Computed values

According to r2SCAN+rVV10, Cs2ThO3 in Cmc21 has an atomic volume of 25 A^3/atom.
According to AFQMC on cohesion (against r2SCAN), MgP$_4$ in P2$_1$/c has a ΔE$_{coh}$ (AFQMC − DFT) of 0.08 eV/atom.